Task: estimate the r2SCAN result for B bound to the Al vacancy in hexagonal V2AlC (space group P63/mmc) (6 V and 6 Al around the boron atom).
Answer: minimum B-V distance 2.64 angstrom, minimum B-Al distance 2.86 angstrom and B offset from the closest perfect-lattice Al position (a vacancy) 0.00 angstrom